hexagonal HfLa3P5 (No. 193) was studied in r2SCAN (remark: metallic, and in good metals electrons carry most of the heat), where its Pugh's ratio B/G equals 1.73, its longitudinal sound velocity equals 4.78 km s⁻¹, its shear wave velocity equals 2.73 km s⁻¹, its average sound speed v_avg equals 3.03 km s⁻¹, its Debye characteristic temperature equals 320 K and its κ_L,min equals 0.72 W/m-K.

Within r2SCAN, La2RhGe (Amm2) (remark: metallic, and in good metals electrons carry most of the heat) is found to have a Pugh's ratio B/G of 4.04, a longitudinal sound velocity of 3.46 km s⁻¹, a shear wave velocity of 1.49 km s⁻¹, an average sound speed v_avg of 1.68 km s⁻¹, a Debye characteristic temperature of 171 K and a κ_L,min of 0.41 W/m-K.

CaCuP2O7 (P-1) was studied in r2SCAN, where its Pugh's ratio B/G equals 2.03, its longitudinal sound velocity equals 6.31 km s⁻¹, its shear wave velocity equals 3.44 km s⁻¹, its average sound speed v_avg equals 3.84 km s⁻¹, its Debye characteristic temperature equals 504 K and its κ_L,min equals 1.4 W/m-K.

Within r2SCAN+rVV10, triclinic C26H31NO3 (No. 1) is found to have a Pugh's ratio B/G of 2.45, a longitudinal sound velocity of 3.92 km s⁻¹, a shear wave velocity of 2.01 km s⁻¹, an average sound speed v_avg of 2.25 km s⁻¹, a Debye characteristic temperature of 329 K and a κ_L,min of 1.1 W/m-K.